TM gives monoclinic Ca2GaGeAs(010) (space group P21/m, no. 11) (4.1 Å film) an ionisation energy of 2.93 eV.

DFT (LDA) gives orthorhombic Cd2Zn3S4Se (space group Imm2, no. 44) (remark: doubtful: it includes the strain energy of another functional's geometry) a formation energy per atom of -0.76 eV atom⁻¹.

EV93 predicts that WMo3S6Te2 (space group P3m1) has a theoretical widest gap in the density of states around E_F of 0.490 eV and a theoretical E_LUMO − E_HOMO of 0.490 eV.

DFT-PBEsol predicts that tetragonal MoGeSi(110) (space group P4/mmm, no. 123) (4.6 Å film) has a theoretical band gap E_g of 0.00 eV.

DFT-PBEsol gives orthorhombic Sr3AsBi(100) (space group Pmmn, no. 59) (4.8 Å film) a surface energy γ of 0.63 J/m².

hybrid DFT (HSE06) predicts that monoclinic Ga2In8AsP3Sb6 (space group Pm, no. 6) (remark: doubtful: it includes the strain energy of another functional's geometry) has an enthalpy of mixing ΔH_mix from the R3m end members GaIn4As2Sb3 and GaIn4P2Sb3 of 0.201 meV/atom.

HSE12s predicts that hexagonal Ba-Ca compound Ba5Ca(10-10) (space group P-62m, no. 189) (6.4 Å film) (remark: doubtful: it includes the strain energy of another functional's geometry) has a surface energy γ of 0.32 J/m².

DFT-PBEsol gives A15 Ti3Ir (space group Pm-3n) a density of states within about 0.4 eV of the Fermi energy of 1.304 states/eV per atom.

hybrid DFT (HSE06) gives a neutral nitrogen vacancy (VN) (site 5 of 6) in orthorhombic Zr2Ti3CrN6 (zirconium titanium chromium nitride) (space group Amm2, no. 38) (24-atom cell, from the pure elements) (remark: doubtful: it includes the strain energy of another functional's geometry) an energy of formation of 2.63 eV.

HSE06+D3 gives monoclinic HfSe3 (hafnium selenide) (space group P21/m, no. 11) a theoretical band gap E_g of 1.09 eV. Experimentally, it has an optical gap of 1.02 eV (ZrSe3 type, diffuse reflectance spectroscopy).

DFT (r2SCAN) gives a (10-11)-oriented film of Mg-Pd-Ga compound MgPd6Ga8 (about 12 Å thick (on the ordered crystal's own axes), with In for the outermost Ga) a work function of 4.33 eV.

PET-OMAD-S (machine-learned potential) predicts that a neutral S vacancy in HgIn2S4 (space group Fd-3m) (28-atom cell, from the pure elements) has an energy of formation of 1.61 eV.